DFT results

With DFT (PBEsol), we obtain for Ag1 Cu1 In2 [No. 25] (at 4 GPa) a N(E) within ~0.2 eV of EF of 0.273 states/eV per atom and an avg. Fermi velocity vF of 9.522 10⁵ m/s.